DFT results

Au2Ni3AgIn2 [C222] by PBEsol → volume 15.1 Å³ per atom
KYSSe [R3m] by HISS → volume 27.3 Å³ per atom